With TPSS, we obtain for Au3CuAg4Sb4 (I-42m, no. 121) (remark: doubtful: it includes the strain energy of another functional's geometry) an energy of mixing from AgCuSb and AgAuSb in the P4/nmm structure of 5.623 meV/atom.